[LAK on r²SCAN geometries] amorphous GaZnO_x (Ga/Zn = 1/1), Ga atom (bonded to 4 O; 2.77 Å from the defect) at interstitial H (charge -1; as a hydroxyl; nearest metals Ga at 2.4 Å, Ga at 2.6 Å, Zn at 2.7 Å, Ga at 2.8 Å and Ga at 2.8 Å) (remark: such values missed their lab check; a learned potential made the glass; metals trap two of the electrons): quadrupole coupling C_Q of ⁷¹Ga = -16.9 MHz